DFT results

With DFT (LDA), we obtain for LaYAg₂Te₄ (space group No. 4) a me* of 0.54 m_0.
Calculations on NiCuSb2 (space group P-3m1) (+2% biaxial strain in the (11-20) plane) with optB88-vdW yield a DOS near EF (about ±0.2 eV) of 0.382 states/eV per atom and a mean carrier speed at the Fermi energy of 7.287 10⁵ m/s.
Calculations on CsKZnO₂ (space group No. 107) with r2SCAN+D3(BJ) yield a volume per atom of 23 Å3/atom.
Calculations on Ba2Mg3Ag (space group R-3m) with DFT-r2SCAN yield a unit-cell parameter a of 6.361 angstrom, a cell parameter along the c axis of 16.29 angstrom, a density of 3.974 g/cc and an average nearest-neighbor distance ⟨dNN⟩ of 3.380 angstrom.
With PET-OMat-S (machine-learned potential), we obtain for La₃Sb₂Se (space group No. 164) (remark: without LO-TO splitting) an ω_max(Γ) of 147 cm-1.
With DFT-PBEsol, we obtain for BaMgCu (space group No. 129) a DOS near EF (about ±0.4 eV) of 0.733 states/eV per atom.
Calculations on CaMn₂As₂ (space group No. 164) with SevenNet-l3i5 (machine-learned potential) (remark: not the ground state) yield a volume per atom of 19 Å3/atom.
With vdW-DF, we obtain for BaSrPdGa (space group No. 160) (remark: doubtful: it relaxed to a cell whose proportions differ from the given one's by over 8%) a volume per atom of 37 Å3/atom.
With WC, we obtain for CsIn4Cl5 (space group I4/m) (remark: doubtful: it includes the strain energy of another functional's geometry) an enthalpy of formation of -1.0 eV per atom.
With M08-SO, we obtain for As4Se3Te3 (space group Cm) (-3% biaxial strain in the (100) plane) a calculated minimum vertical band gap of 2.533 eV.
With PET-OMat-S (machine-learned potential), we obtain for RbF₂ (space group No. 139) (lattice parameters set to CsF₂ values) (remark: doubtful: it relaxed to a cell whose proportions differ from the given one's by over 8%; without LO-TO splitting) an ω_max(Γ) of 423 cm-1.
With PBEsol on HSE06 bands + SOC, we obtain for GaBP₂ (space group No. 115) (remark: doubtful) a mobility of electrons within the basal plane at T = 300 K of 986.7 cm²/Vs, an electron mobility along the stress direction at 300 K of 986.7 cm²/Vs, a hole mobility μh along [001] at 300 K of 808.3 cm²/Vs and a μp (⊥ stress, avg., 300 K) of 745.6 cm²/Vs.